With r2SCAN+SOC, we obtain for substitutional silver on the indium site (Ag_In) (11-fold site) in In3Pd2 in P-3m1, #164 (1 in 27) an electronic density of states near the Fermi level (within about 0.4 eV) of 0.258 states/eV per atom. Calculations on the neutral nitrogen interstitial (N_i) in Hf4In5Sc in P4/mmm, #123 (40-atom cell) with PBEsol yield an electronic density of states near the Fermi level (within about 0.4 eV) of 0.698 states/eV per atom. With HSE06, we obtain for CsInVCl6 in P312 (remark: not the ground state) a net magnetic moment μ of 0.3 μB per atom. With r²SCAN, we obtain for substitutional cadmium on the zinc site (Cd_Zn) in BaSr2Zn in C2/m, #12 (1 in 8) an electronic density of states near the Fermi level (within about 0.4 eV) of 0.970 states/eV per atom. Calculations on the neutral nitrogen interstitial (N_i) in ordered Hf1.5Zr0.5CTe in P3m1, #156 (32-atom cell, from the pure elements) with SCAN (remark: doubtful: it includes the strain energy of another functional's geometry) yield a formation enthalpy of 0.9 eV. Calculations on substitutional sulfur on the bromine site (S_Br) in BrO4Y3 in Cmcm, #63 (1 in 4) with MGGAC yield a net magnetic moment of the simulation cell (spin only) of 1.016 μB and a largest local spin magnetic moment μ_spin of 0.501 μB. Calculations on AgIr2Cu21 in P2/m with PET-MAD-S 1.6 (machine-learned potential) yield an E_form of 0.1 eV/atom. Calculations on the (010) surface of GaNbO4 in Pnc2 (9.3 Å film) with PBEsol yield an ionization potential of 8.7 eV.